Calculated properties

DFT (r2SCAN) run on CaHfN2 (I-42d) finished: static k value = 11.0
DFT-PBEsol run on Sc3Cu2Sn3 (P-62m) finished: density of electronic states g(E) within roughly 0.2 eV on either side of the Fermi level = 0.656 states/eV per atom, G_VRH = 47.88 GPa, VRH-averaged elastic modulus E = 119.0 GPa, second-order elastic constant C11 = 136.1 GPa, second-order elastic constant C12 = 38.78 GPa, second-order elastic constant C13 = 60.88 GPa
SevenNet-l3i5 (machine-learned potential) run on Zn2ZrO4 (Pbam) finished: mean atomic volume = 12.4 Å3/atom
WC run on antiperovskite Ti3InN (remark: doubtful: it includes the strain energy of another functional's geometry) finished: E_f = -1.08 eV/atom